With r²SCAN+rVV10, we obtain for Ag2HgSiS4 (I-42m) a density of 5.39 g/cm³, an energy above competing phases of 11 meV/atom and a cohesive energy of 3.43 eV/atom.

With DFT-r2SCAN, we obtain for C49 HfGe2 a density of 10.05 g/cm³, an energy above competing phases of -22 meV/atom and a states at Fermi level of 0.26 per eV per atom.

Experiment gives Nb3P (P42/n) a density of 7.875 g/cm³ (X-ray). Calculations on Nb3P (P42/n) with DFT-r2SCAN yield a density of 7.82 g/cm³, an energy above competing phases of -30 meV/atom, a cohesive energy of 6.40 eV/atom and a states at Fermi level of 0.63 per eV per atom.

Calculations on Hf3BeN (Cmcm) with DFT-r2SCAN yield a density of 12.06 g/cm³, an energy above competing phases of -17 meV/atom, a cohesive energy of 6.45 eV/atom and a states at Fermi level of 0.66 per eV per atom.

With DFT-r2SCAN, we obtain for Pd5Ga2Ge (Pbam) a density of 10.42 g/cm³, an energy above competing phases of 44 meV/atom, a cohesive energy of 4.31 eV/atom and a states at Fermi level of 0.38 per eV per atom.

In experiments on Mg3TeO6 (R-3), the density is 4.45 g/cm³ (single crystal, X-ray density, X-ray diffraction). Calculations on Mg3TeO6 (R-3) with r²SCAN+rVV10 yield a density of 4.50 g/cm³, an energy above competing phases of -46 meV/atom and a cohesive energy of 4.90 eV/atom.

Calculations on Hg3SeS2 (Imm2) with r²SCAN+rVV10 yield a density of 7.72 g/cm³, an energy above competing phases of 39 meV/atom, a cohesive energy of 2.05 eV/atom and a states at Fermi level of 0.00 per eV per atom.

Calculations on BaRhPb (Pnma) with r²SCAN+rVV10 yield a density of 9.45 g/cm³, an energy above competing phases of 88 meV/atom, a cohesive energy of 4.16 eV/atom and a states at Fermi level of 0.79 per eV per atom.